Nb4AlC3 MAX phase
functional: HSE06 + SOC
thermopower S (undoped, T = 300 K): -14 μV K⁻¹
thermopower S (undoped, T = 600 K): -27 μV K⁻¹
thermopower S (undoped, T = 900 K): -38 μV K⁻¹

MgZn4Se5 [No. 156]
functional: r2SCAN + SOC
thermopower S (undoped, T = 900 K): -855 μV K⁻¹

BaAgSb [P63/mmc]
functional: r2SCAN + SOC
remark: The undoped crystal's own electrons and holes change the coefficient by 10 μV/K or more up to 10¹⁸ per cm³ at 300 K, up to 10¹⁹ at 600 K and up to 10¹⁹ at 900 K, and the second set's often at heavier doping and lower temperature too. Those values hang on the gap, and on giving electrons and holes the same relaxation time. r2SCAN usually makes a gap too narrow. HSE06 gives these bands a gap of 0.33 eV
intrinsic Seebeck coefficient along the c axis at room temperature: 1 μV K⁻¹
intrinsic Seebeck coefficient along the c axis at 600 K: 5 μV K⁻¹

AsTeSe3 [No. 11]
functional: r2SCAN + SOC
remark: The undoped crystal's own electrons and holes change the coefficient by 10 μV/K or more up to 10²¹ per cm³ at 300 K, up to 10²¹ at 600 K and up to 10²¹ at 900 K, and the second set's often at heavier doping and lower temperature too. Those values hang on the overlap, and on giving electrons and holes the same relaxation time. r2SCAN can close a real gap. HSE06 gives these bands no gap
Seebeck coefficient S of the undoped material at room temperature along the principal axis of lowest conductivity: -2 μV K⁻¹
Seebeck coefficient S of the undoped material at 600 K along the principal axis of lowest conductivity: -4 μV K⁻¹
Seebeck coefficient S of the undoped material at 900 K along the principal axis of lowest conductivity: 4 μV K⁻¹